DFT results

A Sc atom occupying a Zn lattice site (Sc_Zn) in ZnO (zinc oxide) (1 in 18) was studied in GGA-PBEsol, where its reflectivity R(λ = 589 nm) equals 9.047 %, its optical constant n at 589 nm equals 1.857, its optical extinction coefficient at a wavelength of 589 nm equals 0.061, its optical constant n at 193 nm equals 2.037 and its optical extinction coefficient at a wavelength of 193 nm equals 0.787. Within GGA-PBEsol, PbSi2C3 [P3m1] is found to have a reflectivity R(λ = 589 nm) of 30.30 %, an optical constant n at 589 nm of 3.432, an optical extinction coefficient at a wavelength of 589 nm of 0.227, an optical constant n at 193 nm of 2.552 and an optical extinction coefficient at a wavelength of 193 nm of 2.839.